Cu4Pd3Ni (P4/mmm, tetragonal) | r²SCAN | EFG V_zz (Ni): -7.32 ×10²¹ V/m² | nickel electric field gradient (EFG) asymmetry parameter: 0.00 | abs(C_Q) for Ni: 28.7 MHz | highest Ni NQR frequency: 14.3 MHz
InZn4As3 (R-3m, rhombohedral) | r²SCAN | unscreened free-carrier plasma energy ħω_p: 2.40 eV | smallest eigenvalue of the unscreened plasma frequency tensor: 2.06 eV | lowest plasmon energy: 0.62 eV | interband transition threshold: 0.77 eV | energy width of the transparent range above the plasmon: 0.15 eV | percentage of solar radiation absorbed by an opaque slab: 57 %
Ba4Pt3Zn (Pmm2) | r²SCAN | elastic constant C44: 12.5 GPa | elastic constant C55: 15.0 GPa | elastic constant C66: 19.6 GPa
K2PbCuN6O12 (Fmmm, orthorhombic) | r²SCAN | μ_0M: 0.039 T
Mo7Ta (Cmmm, orthorhombic) | r²SCAN | optical reflectivity R at 450 nm: 60 % | optical reflectivity R at 550 nm: 59 % | optical reflectivity R at 633 nm: 60 % | optical reflectivity R at 650 nm: 60 %
In5Zn2Hf4 (P2/m, monoclinic) | r²SCAN | ε_2^inter(0.5 eV): 50 | ε_2^inter(0.75 eV): 37 | ε_2^inter(1 eV): 32 | ε_2^inter(1.25 eV): 31 | ε_2^inter(1.5 eV): 28 | ε_2^inter(2 eV): 24
SnCdNaKS4 (I-4, tetragonal) | r2SCAN+rVV10 | valence-band separation E_v1 − E_v2: 0.41 eV
Ga2AgBa5 (I4/mcm, tetragonal) | r²SCAN | hyperbolic spectral bandwidth Δ(ħω): 0.00 eV | mean interband ε″ (800–2500 nm): 27
CaMg2Zn2Sn2 (R-3m) | r²SCAN | ε_2^inter(3 eV): 23 | ε_2^inter(5 eV): 3.0
Ca4AgZn (P4/mmm) | r²SCAN | minimum Ca–Zn interatomic distance: 3.17 Å | minimum Ca–Ag interatomic distance: 3.18 Å
InMn4C2As (P-6m2, hexagonal) | r²SCAN | optical reflectivity R at 450 nm: 53 % | optical reflectivity R at 550 nm: 54 % | optical reflectivity R at 633 nm: 54 % | optical reflectivity R at 650 nm: 53 %
PtNiGe2 (Pmc2_1, orthorhombic) | r²SCAN | 400–700 nm absorption cross section per volume of a sphere in water in the small-particle limit: 13 μm²/μm³ | 700–1350 nm absorption cross section per volume of a sphere in water in the small-particle limit: 5.3 μm²/μm³
SnInPd (F-43m, cubic) | r²SCAN | average QTAIM charge of Pd: -0.87 e | average QTAIM charge of In: 0.54 e | average QTAIM charge of Sn: 0.33 e
SrSHI (P6_3mc, hexagonal) | r2SCAN+rVV10 | calculated lowest direct bandgap including spin-orbit interaction: 4.12 eV
C14H19NO (P2_1, monoclinic) | r2SCAN+rVV10 | hole effective mass at 5° from the a axis: 7.7 m0 | m_h* (5° from c*): 13 m0 | hole effective mass along the b axis: 17 m0
Fe2HgRbI8 (P1, triclinic) | r2SCAN+U+rVV10 | minimum Fe–I interatomic distance: 2.51 Å | minimum Hg–I interatomic distance: 2.78 Å | minimum Rb–I interatomic distance: 3.58 Å
AgMg4Ca (Pmma, orthorhombic) | r²SCAN | average Bader volume per Ca atom: 17.6 Å3 | average Bader volume per Mg atom: 18.5 Å3 | average Bader volume per Ag atom: 55.5 Å3
Sn5PdLa (P4/mmm, tetragonal) | r²SCAN | ε_2^inter(0.5 eV): 95 | ε_2^inter(0.75 eV): 91 | ε_2^inter(1 eV): 60 | ε_2^inter(1.25 eV): 48 | ε_2^inter(1.5 eV): 36 | ε_2^inter(2 eV): 24
GaMn8Ta3 (P3m1, trigonal) | r²SCAN | volume per atom: 13.7 Å^3/atom
Pb2CO3Cl2 (P4/mbm, tetragonal) | r²SCAN | conduction-band effective mass: 0.57 m0
MoFe5 (F-43m) | r²SCAN | volume per atom: 12.5 Å^3/atom
sillenite CoBi12O20 | r2SCAN+U | heat of formation: -1.34 eV/atom
C5H13N3O4S (P-1, triclinic) | r2SCAN+rVV10 | conduction-band density-of-states effective mass: 6.7 m0 | conduction band effective density of states N_c at room temperature: 4.3e+20 cm^-3 | energy of the next conduction band above the lowest one: 0.37 eV | effective mass (holes): 7.7 m0 | hole density-of-states effective mass: 10 m0 | N_V (300 K): 7.9e+20 cm^-3
CuLiCs2F6 (P-3m1, trigonal) | r²SCAN | abs(C_Q) for Li: 0.092 MHz | highest Li NQR frequency: 0.046 MHz | EFG V_zz (Cu): 0.193 ×10²¹ V/m² | copper electric field gradient (EFG) asymmetry parameter: 0.00 | abs(C_Q) for Cu: 1.03 MHz | highest Cu NQR frequency: 0.513 MHz